First-principles data

Task: estimate the DFT (PBEsol) result for rhombohedral Bi₂CaNa₄ [R3̄m].
Answer: energy of formation -0.49 eV/atom

Q: What does PET-MAD-S 1.6 (machine-learned potential) give for trigonal TiTa₂SiC₄ [P3m1]?
A: The elastic constant C44 is 91.00 GPa, the Poisson's ratio (Hill average) is 0.314, the longitudinal speed of sound in a polycrystal is 6.285 km/s, the transverse speed of sound in a polycrystal is 3.276 km/s and the elastic Debye temperature is 465.4 K.